Computed values

At the r2SCAN meta-GGA level, tetragonal Bi2VHf4 (I4/mcm, #140) shows a (ρλ)_max (worst transport axis) of 76.6 ×10⁻¹⁶ Ω m². At the HSE06 hybrid DFT level, InCr3Te3 (P63/m) shows a computed band gap of 0.90 eV. According to r²SCAN+rVV10, orthorhombic UCuKTe3 (Cmcm, #63) has a maximum sphere-projected spin moment of 2.18 μB and a ΔE (lowest non-altermagnetic order minus lowest altermagnetic order) of -9.7 meV per magnetic atom. According to r²SCAN+rVV10, orthorhombic Sn2PaCuS5 (Cmc2_1, #36) has a conduction-band mass along the layers of 6.3 m_e, a m*_DOS (electrons) of 13 m_e, an effective DOS Nc (T = 300 K) of 1.2e+21 per cm³, a gap to the next-higher conduction band of 0.00 eV, an effective mass of a hole (m*h) of 0.69 m_e and an in-plane hole mass of 0.59 m_e.